First-principles data

GdO48SbSn22 (Cm, No. 8) was studied in r²SCAN, where its formation energy ΔEcp relative to the most competing phases equals 20 meV/atom.